Simulation summary

- a-InGaZnO4 (cooling rate 270 K/ps), O atom (bonded to 1 In and 2 Ga; 2.84 Å from the defect) at interstitial H (charge +1; as a hydroxyl; nearest metals Ga at 2.5 Å, Zn at 2.5 Å, Ga at 2.7 Å, Ga at 3.4 Å and In at 3.4 Å): HSE06 on r²SCAN geometries (remark: such values missed their lab check; a learned potential made the glass) ¹⁷O quadrupole coupling constant (C_Q) 5.42 MHz
- In-Ga-Zn oxide (amorphous, 1:1:4 metal atomic ratio), O atom (bonded to 1 Ga and 2 Zn; 3.06 Å from the defect) at an O vacancy holding one H (charge -1; as H on metal; the missing O was bonded to 4 Zn; nearest metals Zn at 1.5 Å, Zn at 1.7 Å, In at 2.1 Å, Zn at 2.7 Å and Zn at 3.3 Å): r2SCAN (remark: such values missed their lab check; a learned potential made the glass; it may ionize in a larger cell; metals trap two of the electrons, and in HSE06 such forms are almost never as stable as charge +1) ¹⁷O quadrupole coupling constant (C_Q) 5.07 MHz, quadrupolar asymmetry parameter ηQ 0.47
- amorphous In-Ga-O with In:Ga = 1:1, O atom (neighbours Ga at 1.88 Å (which has 4 O), Ga at 2.05 Å (5 O), In at 2.27 Å (6 O), In at 2.44 Å (6 O); 3.56 Å from the defect) at interstitial H (charge -1; as H on metal; nearest metals In at 1.9 Å, In at 2.0 Å, Ga at 2.6 Å, In at 2.9 Å and Ga at 3.4 Å): LAK on r²SCAN geometries (remark: such values missed their lab check; a learned potential made the glass; usually not the lowest form at this charge; includes a lasting rearrangement of the glass; the sign means little, as η is near 1) ¹⁷O quadrupole coupling constant (C_Q) -3.64 MHz, quadrupolar asymmetry parameter ηQ 0.92
- In-Ga-Zn oxide (amorphous, 3:1:2 metal atomic ratio), O atom (bonded to 2 Ga and 1 Zn at 1.82 to 1.94 Å), undefected host, quenched structure no. 1: r²SCAN with semicore states (remark: such values missed their lab check; a learned potential made the glass) ¹⁷O quadrupole coupling constant (C_Q) 5.91 MHz
- amorphous In-Ga-Zn oxide (In:Ga:Zn = 2:3:1), O atom (bonded to 1 In and 2 Ga; 2.84 Å from the defect) at an O vacancy holding one H (charge +1; as H on metal; the missing O was bonded to 2 In, 1 Ga and 1 Zn; nearest metals Ga at 1.8 Å, In at 2.1 Å, Zn at 2.5 Å, In at 2.5 Å and In at 3.6 Å): r2SCAN (remark: such values missed their lab check; a learned potential made the glass) ¹⁷O quadrupole coupling constant (C_Q) 4.90 MHz, quadrupolar asymmetry parameter ηQ 0.42
- In-Ga-Zn oxide (amorphous, 10:1:1 metal atomic ratio), O atom (bonded to 3 In and 1 Zn at 1.95 to 2.26 Å), undefected host, quenched structure no. 2: LAK on r²SCAN geometries (remark: such values missed their lab check; a learned potential made the glass) ¹⁷O quadrupole coupling constant (C_Q) -1.69 MHz
- amorphous In-Zn-O with In:Zn = 2:1, O atom (bonded to 2 In and 1 Zn; 3.02 Å from the defect) at an O vacancy holding two H (charge 0; as two H on metals; the missing O was bonded to 4 In; nearest metals In at 2.1 Å, In at 2.2 Å, In at 2.7 Å, In at 3.0 Å and In at 3.5 Å): LAK on r²SCAN geometries (remark: such values missed their lab check; a learned potential made the glass; the structure isn't a minimum in HSE06) ¹⁷O quadrupole coupling constant (C_Q) 4.55 MHz
- amorphous In-Ga oxide (In:Ga = 1:2), O atom (bonded to 2 In and 2 Ga at 1.87 to 2.38 Å), defect-free, quenched sample 2: LAK on r²SCAN geometries (remark: such values missed their lab check; a learned potential made the glass) ¹⁷O quadrupole coupling constant (C_Q) 2.64 MHz
- In-Ga-Zn oxide (amorphous, 2:1:2 metal atomic ratio), O atom (neighbours Zn at 1.99 Å (which has 4 O), In at 2.05 Å (4 O), In at 2.12 Å (5 O), Zn at 2.12 Å (4 O); 3.0 Å from the defect) at an O vacancy (charge 0; the missing O was bonded to 1 In, 1 Ga and 1 Zn; nearest metals Ga at 1.6 Å, Zn at 1.6 Å, In at 2.0 Å, In at 3.5 Å and Ga at 3.6 Å): LAK on r²SCAN geometries (remark: such values missed their lab check; a learned potential made the glass) ¹⁷O quadrupole coupling constant (C_Q) 3.30 MHz, quadrupolar asymmetry parameter ηQ 0.21
- amorphous In-Zn-O with In:Zn = 1:1, O atom (bonded to 4 In; 2.89 Å from the defect) at an O vacancy holding one H (charge +1; as H on metal; the missing O was bonded to 1 In and 3 Zn; nearest metals Zn at 1.7 Å, In at 2.2 Å, Zn at 2.4 Å, Zn at 2.5 Å and In at 3.3 Å): LAK on r²SCAN geometries (remark: such values missed their lab check; a learned potential made the glass) ¹⁷O quadrupole coupling constant (C_Q) -1.93 MHz
- amorphous Ga-Zn-O with Ga:Zn = 5:1, O atom (bonded to 3 Ga at 1.86 to 2.00 Å), undefected host, quenched structure no. 2: HSE06 on r²SCAN geometries (remark: such values missed their lab check; a learned potential made the glass) ¹⁷O quadrupole coupling constant (C_Q) 4.23 MHz
- amorphous In-Ga-Zn oxide (In:Ga:Zn = 1:1:2), O atom (neighbours Ga at 1.86 Å (which has 4 O), Zn at 1.97 Å (4 O), In at 2.04 Å (5 O); 3.13 Å from the defect) at an O vacancy (charge 0; the missing O was bonded to 1 In and 2 Ga; nearest metals Ga at 1.5 Å, Ga at 1.6 Å, In at 2.3 Å, Zn at 3.1 Å and Ga at 3.4 Å): HSE06 on r²SCAN geometries (remark: such values missed their lab check; a learned potential made the glass) ¹⁷O quadrupole coupling constant (C_Q) 5.91 MHz, quadrupolar asymmetry parameter ηQ 0.43
- In-Ga-Zn oxide (amorphous, 1:3:2 metal atomic ratio), O atom (bonded to 2 In and 1 Ga; 3.18 Å from the defect) at interstitial H (charge +1; as a hydroxyl; nearest metals Zn at 2.5 Å, In at 2.5 Å, Ga at 2.5 Å, Zn at 2.6 Å and In at 2.7 Å): r2SCAN (remark: such values missed their lab check; a learned potential made the glass) ¹⁷O quadrupole coupling constant (C_Q) 3.79 MHz, quadrupolar asymmetry parameter ηQ 0.60
- amorphous Ga2O3, O atom (bonded to 3 Ga; 2.99 Å from the defect) at an O vacancy holding one H (charge +1; as H on metal; the missing O was bonded to 4 Ga; nearest metals Ga at 1.8 Å, Ga at 2.1 Å, Ga at 2.2 Å, Ga at 2.3 Å and Ga at 3.4 Å): r2SCAN (remark: such values missed their lab check; a learned potential made the glass) ¹⁷O quadrupole coupling constant (C_Q) 5.10 MHz, quadrupolar asymmetry parameter ηQ 0.38
- amorphous In-Ga-O with In:Ga = 3:1, O atom (bonded to 2 In and 1 Ga; to 3 In and 1 Ga without the defect; 2.42 Å from the defect) at an O vacancy holding one H (charge +1; as H on metal; the missing O was bonded to 4 In; nearest metals In at 2.1 Å, In at 2.2 Å, In at 2.3 Å, In at 3.0 Å and Ga at 3.3 Å): r2SCAN (remark: such values missed their lab check; a learned potential made the glass) ¹⁷O quadrupole coupling constant (C_Q) 4.25 MHz, quadrupolar asymmetry parameter ηQ 0.22
- amorphous In-Zn-O with In:Zn = 1:3, O atom (bonded to 1 In and 3 Zn; 3.88 Å from the defect) at an O vacancy holding two H (charge +2; as one H on metal and a hydroxyl; the missing O was bonded to 3 In and 1 Zn; nearest metals Zn at 2.1 Å, In at 2.1 Å, In at 2.2 Å, In at 2.7 Å and Zn at 2.8 Å): HSE06 on r²SCAN geometries (remark: such values missed their lab check; a learned potential made the glass) ¹⁷O quadrupole coupling constant (C_Q) -3.01 MHz